Simulation summary

Crystal	Space group	Case	Method	Remark	Result
Ga₄AuPt₃Sr₂	C222	Al dopant on a Ga site (AlGa) (site 1 of 3), site fraction 1/12	BEEF-vdW	-	density of states within about 0.4 eV of the Fermi energy 0.488 states/eV per atom
Pd₉TaY₂	P4/mmm	neutral Ta on the Pd site (TaPd) (site 4 of 4), relative to the pure elements, supercell of 24 atoms	optB88-vdW	doubtful: it includes the strain energy of another functional's geometry	formation energy 2.26 eV